DFT results

| Compound | Case | Method | Remark | Core-level Ni 2p3/2 binding-energy shift (relative to the substrate's own line) [eV] |
|---|---|---|---|---|
| bare Ni(111) surface | surface Ni atom (bonded to 9 Ni, and to Cl of the adsorbate; level with the adsorbate-free surface's top heavy atom; one of 7 alike) beside the adsorbed product of the step MoCl5 → MoCl4* + Cl*, surface coverage 1.20 nm⁻² | RPBE ΔSCF on r²SCAN+rVV10 geometries | its lab check passed, but had no case like this; the product may have lower forms; about the mean of a spin-split line | -0.44 |